Formula; Space group; Functional; Volume [Å³ per atom]
Fr3PaSe4; Cmmm; r²SCAN+rVV10; 40.4
Hf5MnCo4; P4/mmm; DFT (r2SCAN); 15.8
Pt8Si2B; No. 12; DFT (r2SCAN); 15.1
MnTiTe4; No. 12; r²SCAN+rVV10; 27.0
La6In2O; No. 225; DFT (r2SCAN); 30.1
Sr4CuRu3O12; I4/mmm; r²SCAN+U; 12.2
Gd2SbI2; No. 164; r²SCAN+rVV10; 35.2
CsRb5ZnFeO5; No. 8; r²SCAN+U; 22.7
Eu4Sb2O; No. 139; r²SCAN+rVV10; 28.0
CaZnBi2; No. 139; r²SCAN+rVV10; 27.1
Y3Pd2Al; No. 123; DFT (r2SCAN); 22.2
ZrMnAl5; No. 123; DFT (r2SCAN); 16.8